Calculated properties

crystal	space group	case	theory	remark	thermal resistivity increment ΔW (300 K) [m K/kW]
β-Si3N4	P63/m	Zn on Si's site, charge -2, no free-carrier scattering, 1e20 defects/cm³, averaged over directions	r²SCAN + T-matrix and Boltzmann transport	this method missed its lab check on dopants that give free carriers; the defect's scattering is probably a little low; may not be converged in the phonon mesh; this method makes the pure crystal's conductivity far too high	7.9